Simulation summary

At the harmonic transition-state theory on RPBE//rev-vdW-DF2 level, loss of one H atom from adsorbed SiHCl to the surface, forming SiCl* and H*, on Si-terminated TaSi₂(10-12) shows a log10 of the forward rate constant in s⁻¹ at 200 °C of 13.0, a log10 of the forward rate constant in s⁻¹ at 300 °C of 13.1, a log10 of the forward rate constant in s⁻¹ at 400 °C of 13.1 and a log10 of the reverse rate constant in s⁻¹ at 300 °C, per site at unit coverages of 10.7.

According to harmonic transition-state theory on optB88-vdW//rev-vdW-DF2, the elementary step CoCl* → Co* + Cl* on Co/Si-terminated CoSi(100) (remark: the same calculation in rev-vdW-DF2 missed its lab check on barriers) has a log10 of the forward rate constant in s⁻¹ at 200 °C of 4.4, a log10 of the forward rate constant in s⁻¹ at 300 °C of 5.8, a log10 of the forward rate constant in s⁻¹ at 400 °C of 6.9 and a log10 of the reverse rate constant in s⁻¹ at 300 °C, per site at unit coverages of 12.5.

According to harmonic transition-state theory on r²SCAN+rVV10//rev-vdW-DF2, the reaction AlH2(N(CH3)2)* → AlH2* + N(CH3)2* on Al-terminated θ-CuAl2(001) (remark: the same calculation in rev-vdW-DF2 missed its lab check on barriers) has a log10 of the forward rate constant in s⁻¹ at 200 °C of 2.4, a log10 of the forward rate constant in s⁻¹ at 300 °C of 4.4, a log10 of the forward rate constant in s⁻¹ at 400 °C of 5.8, a log10 of the reverse rate constant in s⁻¹ at 300 °C, per site at unit coverages of 6.8 and a log10 of the probability of reaction per surface impingement from the gas at 300 °C of 0.0.

At the harmonic transition-state theory on RPBE//rev-vdW-DF2 level, the reaction Ru(cymene)(chd)* → Ru(cyclo[CH2CHCHCHCHCH])(cymene)* + H* on Ru(0001) precovered with 10.1 H per nm² (1.59 nm² cell, chd: 1,3-cyclohexadiene, cymene: p-cymene) (remark: the search may have missed a lower arrangement of the layer; may be too fast, as any rise to the separated fragments isn't counted; the reactant is unbound in this method, so this means little) shows a log10 of the forward rate constant in s⁻¹ at 200 °C of 13.0, a log10 of the forward rate constant in s⁻¹ at 300 °C of 13.1 and a log10 of the forward rate constant in s⁻¹ at 400 °C of 13.1.

At the harmonic transition-state theory on RPBE//rev-vdW-DF2 level, the reaction Ni(CH2CHCH2)(CH2CCH2)* → Ni(CH2CHCH2)* + CH2CCH2* on Ni-terminated δ-Ni2Si(100) (axes b < a < c) shows a log10 of the forward rate constant in s⁻¹ at 200 °C of 7.5, a log10 of the forward rate constant in s⁻¹ at 300 °C of 8.4, a log10 of the forward rate constant in s⁻¹ at 400 °C of 9.0 and a log10 of the reverse rate constant in s⁻¹ at 300 °C, per site at unit coverages of 8.1.

According to harmonic transition-state theory on r²SCAN+rVV10//rev-vdW-DF2, the CH₂N_ads → CH₂_ads + N_ads step on the Ru/Si-terminated surface of CsCl-type RuSi(110) (remark: the same calculation in rev-vdW-DF2 missed its lab check on barriers) has a log10 of the forward rate constant in s⁻¹ at 200 °C of -9.8, a log10 of the forward rate constant in s⁻¹ at 300 °C of -5.8, a log10 of the forward rate constant in s⁻¹ at 400 °C of -3.0 and a log10 of the reverse rate constant in s⁻¹ at 300 °C, per site at unit coverages of 1.6.

At the harmonic transition-state theory on RPBE//rev-vdW-DF2 level, the reaction Mo(CO)6* → Mo(CO)5* + CO* on Mo(110) precovered with 4.6 CO per nm² (1.75 nm² cell) (remark: the barrier may be too high, as the path starts above the reactants' lowest state; may be too fast, as any rise to the separated fragments isn't counted) shows a log10 of the forward rate constant in s⁻¹ at 200 °C of 9.1, a log10 of the forward rate constant in s⁻¹ at 300 °C of 9.7, a log10 of the forward rate constant in s⁻¹ at 400 °C of 10.2 and a log10 of the reactive sticking probability at 300 °C, assuming no blocking by the layer of 0.0.

According to harmonic transition-state theory on rev-vdW-DF2, the surface reaction CHCHCHC* → CCHCHC* + H* on the Al-terminated γ-TiAl(110) surface (remark: this method missed its lab check on barriers) has a log10 of the forward rate constant in s⁻¹ at 200 °C of 8.1, a log10 of the forward rate constant in s⁻¹ at 300 °C of 9.0, a log10 of the forward rate constant in s⁻¹ at 400 °C of 9.7 and a log10 of the reverse rate constant in s⁻¹ at 300 °C, per site at unit coverages of 5.1.

According to harmonic transition-state theory on r²SCAN+rVV10//rev-vdW-DF2, CH₂CH₂CCCHCHC* dissociation to CHCH₂CCCHCHC* + H* at the (211) surface of iridium (remark: the same calculation in rev-vdW-DF2 missed its lab check on barriers) has a log10 of the forward rate constant in s⁻¹ at 200 °C of 11.0, a log10 of the forward rate constant in s⁻¹ at 300 °C of 11.4, a log10 of the forward rate constant in s⁻¹ at 400 °C of 11.7 and a log10 of the reverse rate constant in s⁻¹ at 300 °C, per site at unit coverages of 6.8.

According to harmonic transition-state theory on optB88-vdW//rev-vdW-DF2, the reaction Hacac* → acac* + H* on Al/Rh-terminated RhAl(110) (Hacac: acetylacetone (enol), acac: acetylacetonate) (remark: the same calculation in rev-vdW-DF2 missed its lab check on barriers) has a log10 of the forward rate constant in s⁻¹ at 200 °C of 10.1, a log10 of the forward rate constant in s⁻¹ at 300 °C of 10.7, a log10 of the forward rate constant in s⁻¹ at 400 °C of 11.2, a log10 of the reverse rate constant in s⁻¹ at 300 °C, per site at unit coverages of 3.7 and a log10 of the probability of reaction per surface impingement from the gas at 300 °C of 0.0.

According to harmonic transition-state theory on r²SCAN+rVV10//rev-vdW-DF2, the reaction CH2CH2OH* → CH2CHOH* + H* on Rh(111) (remark: the same calculation in rev-vdW-DF2 missed its lab check on barriers; the slab's lower magnetic state isn't used) has a log10 of the forward rate constant in s⁻¹ at 200 °C of 8.8, a log10 of the forward rate constant in s⁻¹ at 300 °C of 9.5, a log10 of the forward rate constant in s⁻¹ at 400 °C of 10.0 and a log10 of the reverse rate constant in s⁻¹ at 300 °C, per site at unit coverages of 5.4.

According to harmonic transition-state theory on RPBE//rev-vdW-DF2, the reaction Al(CH3)3I* → Al(CH3)2I* + CH3* on Al-terminated Al3Ti(110) (remark: only an estimate, as no saddle converged) has a log10 of the forward rate constant in s⁻¹ at 200 °C of 9.4, a log10 of the forward rate constant in s⁻¹ at 300 °C of 10.1 and a log10 of the forward rate constant in s⁻¹ at 400 °C of 10.6.

At the harmonic transition-state theory on RPBE//rev-vdW-DF2 level, loss of one Br atom from adsorbed Al(CH₃)BrCl to the surface, forming Al(CH₃)Cl* and Br*, on Al-terminated Al₃Ta(110) shows a log10 of the forward rate constant in s⁻¹ at 200 °C of 9.3, a log10 of the forward rate constant in s⁻¹ at 300 °C of 9.9, a log10 of the forward rate constant in s⁻¹ at 400 °C of 10.3, a log10 of the reverse rate constant in s⁻¹ at 300 °C, per site at unit coverages of 11.8 and a log10 of the probability of reaction per surface impingement from the gas at 300 °C of 0.0.

According to harmonic transition-state theory on RPBE//rev-vdW-DF2, the dissociation step *Al(CH₃)Br → *AlBr + *CH₃ on the (110) facet of W (remark: a bond is so stretched that an adsorbate may be little more than its pieces; the barrier may be far too high, as the path may not begin at the reactant's lowest pose; no saddle, as the path falls straight to the products) has a log10 of the forward rate constant in s⁻¹ at 200 °C of 7.8, a log10 of the forward rate constant in s⁻¹ at 300 °C of 8.4 and a log10 of the forward rate constant in s⁻¹ at 400 °C of 8.9.

According to harmonic transition-state theory on RPBE//rev-vdW-DF2, loss of one H atom from adsorbed CH₃OH to the surface, forming CH₃O* and H*, on Si-terminated Mo₅Si₃(110) has a log10 of the forward rate constant in s⁻¹ at 200 °C of 8.8, a log10 of the forward rate constant in s⁻¹ at 300 °C of 9.4, a log10 of the forward rate constant in s⁻¹ at 400 °C of 9.9, a log10 of the reverse rate constant in s⁻¹ at 300 °C, per site at unit coverages of -0.6 and a log10 of the probability of reaction per surface impingement from the gas at 300 °C of -8.3.

According to harmonic transition-state theory on rev-vdW-DF2, the reaction Mo((CH3)3CN)2(CH3NCH2)(N(CH3)2)* → Mo((CH3)3CN)2(N(CH3)2)* + CH3NCH2* on Si-terminated hexagonal MoSi2(10-11) (remark: this method missed its lab check on barriers; only an estimate, as no saddle converged) has a log10 of the forward rate constant in s⁻¹ at 200 °C of 5.0, a log10 of the forward rate constant in s⁻¹ at 300 °C of 6.5, a log10 of the forward rate constant in s⁻¹ at 400 °C of 7.6 and a log10 of the reverse rate constant in s⁻¹ at 300 °C, per site at unit coverages of -4.3.

According to harmonic transition-state theory on rev-vdW-DF2, the CHNH₂* fragmentation step giving NH₂* + CH* on a CoAl(110) slab with an Al/Co mixed termination (remark: this method missed its lab check on barriers) has a log10 of the forward rate constant in s⁻¹ at 200 °C of 8.5, a log10 of the forward rate constant in s⁻¹ at 300 °C of 9.5, a log10 of the forward rate constant in s⁻¹ at 400 °C of 10.1 and a log10 of the reverse rate constant in s⁻¹ at 300 °C, per site at unit coverages of 3.1.

According to harmonic transition-state theory on r²SCAN+rVV10//rev-vdW-DF2, CNC* dissociation into CN* and C* on Ni(111) (remark: the same calculation in rev-vdW-DF2 missed its lab check on barriers) has a log10 of the forward rate constant in s⁻¹ at 200 °C of 7.3, a log10 of the forward rate constant in s⁻¹ at 300 °C of 8.4, a log10 of the forward rate constant in s⁻¹ at 400 °C of 9.2 and a log10 of the reverse rate constant in s⁻¹ at 300 °C, per site at unit coverages of 2.4.

At the harmonic transition-state theory on RPBE//rev-vdW-DF2 level, the reaction CH2C(O)CHNCH* → CH2C(O)CHNC* + H* on Cu(111) shows a log10 of the forward rate constant in s⁻¹ at 200 °C of 3.6, a log10 of the forward rate constant in s⁻¹ at 300 °C of 5.2, a log10 of the forward rate constant in s⁻¹ at 400 °C of 6.4 and a log10 of the reverse rate constant in s⁻¹ at 300 °C, per site at unit coverages of 6.3.

At the harmonic transition-state theory on RPBE//rev-vdW-DF2 level, the reaction Mo(N(CH3)2)2(NH3)* → Mo(N(CH3)2)2* + NH3* on Mo/N-terminated β-Mo2N(001) shows a log10 of the forward rate constant in s⁻¹ at 200 °C of 7.2, a log10 of the forward rate constant in s⁻¹ at 300 °C of 8.7 and a log10 of the forward rate constant in s⁻¹ at 400 °C of 9.8.

At the harmonic transition-state theory on r²SCAN+rVV10//rev-vdW-DF2 level, loss of one Br atom from adsorbed SiHBr₃ to the surface, forming SiHBr₂* and Br*, on Si-terminated NbSi₂(10-12) (remark: the same calculation in rev-vdW-DF2 missed its lab check on barriers; a lower path, on which other bonds change too, may exist; further bonds break past the saddle) shows a log10 of the forward rate constant in s⁻¹ at 200 °C of 9.1, a log10 of the forward rate constant in s⁻¹ at 300 °C of 9.6, a log10 of the forward rate constant in s⁻¹ at 400 °C of 10.0, a log10 of the reverse rate constant in s⁻¹ at 300 °C, per site at unit coverages of -1.8 and a log10 of the probability of reaction per surface impingement from the gas at 300 °C of -3.3.

According to harmonic transition-state theory on r²SCAN+rVV10//rev-vdW-DF2, the reaction Ir(CH3NC(CH2)NCH3)* → Ir* + CH3NC(CH2)NCH3* on Si-terminated IrSi(011) (axes b < a < c) (remark: the same calculation in rev-vdW-DF2 missed its lab check on barriers) has a log10 of the forward rate constant in s⁻¹ at 200 °C of 0.8, a log10 of the forward rate constant in s⁻¹ at 300 °C of 3.0, a log10 of the forward rate constant in s⁻¹ at 400 °C of 4.5 and a log10 of the reverse rate constant in s⁻¹ at 300 °C, per site at unit coverages of 9.8.

At the harmonic transition-state theory on r²SCAN+rVV10//rev-vdW-DF2 level, the reaction CH2CH2OH* → CHCH2OH* + H* on Co(0001) (remark: the same calculation in rev-vdW-DF2 missed its lab check on barriers) shows a log10 of the forward rate constant in s⁻¹ at 200 °C of 8.2, a log10 of the forward rate constant in s⁻¹ at 300 °C of 9.1, a log10 of the forward rate constant in s⁻¹ at 400 °C of 9.7 and a log10 of the reverse rate constant in s⁻¹ at 300 °C, per site at unit coverages of 7.2.

At the harmonic transition-state theory on optB88-vdW//rev-vdW-DF2 level, loss of one Cl atom from adsorbed SiClI to the surface, forming SiI* and Cl*, on Si-terminated Mo₃Si(110) (remark: the same calculation in rev-vdW-DF2 missed its lab check on barriers) shows a log10 of the forward rate constant in s⁻¹ at 200 °C of 7.2, a log10 of the forward rate constant in s⁻¹ at 300 °C of 8.1, a log10 of the forward rate constant in s⁻¹ at 400 °C of 8.8 and a log10 of the reverse rate constant in s⁻¹ at 300 °C, per site at unit coverages of 9.8.